hybrid DFT (HSE06) predicts that BeCdGe2P4 (space group I-4) has a theoretical direct gap Eg^dir of 2.01 eV and a theoretical Eg^SOC of 1.69 eV.